1. Cd2Sb2O7 in Fd-3m, (110) surface, against: water: r²SCAN ionization potential (semilocal DFT) 7.02 eV, semilocal EA 5.74 eV
2. HgCrO4 (mercury chromium oxide) in Cmcm, (112) surface: r²SCAN ionization potential (semilocal DFT) 7.16 eV, semilocal EA 5.41 eV